Calculated properties

Mg35Se (P3m1) was studied in DFT (r2SCAN), where its magnetic moment equals 0.00 μB/atom.

Within r2SCAN+rVV10, IrAsSe (Pca2₁) is found to have a calculated least direct gap of 2.13 eV.

Within HSE06, with the vacuum from r2SCAN+rVV10, Ag₄Nb₅MoO₁₅F₅(100) (P1) is found to have an electron affinity by HSE06 at the most stable face of 6.63 eV.

In12SnSi11Se36 (P3m1) was studied in HSE06+D3, where its volume equals 23.8 Å³/atom.

Hf10Ta2Be4CdSi8Te4 (C2/m) was studied in r2SCAN+rVV10, where its volume equals 18.2 Å³/atom.

Within r2SCAN+rVV10, Hf3Ni3Sb4 (I-43d) is found to have a shear modulus of 75 GPa and a Young's modulus of 190 GPa.

A N_O center in Li₄Ba₆Sr₆Ag₂Sc₆Hf₃O₂₄Te₆ (F222) was studied in the study of a defect (r2SCAN, against HSE06's band edges, with one trapped carrier's self-interaction removed), where its defect's formation energy in mid-gap, under the growth that favours it equals 2.65 eV.

V on Ga's site in Ga7AlP8 (F-43m) was studied in derived from HSE06, and from the study of a defect (r2SCAN, against HSE06's band edges), where its distance of V's acceptor level from the nearer band edge equals 0.48 eV.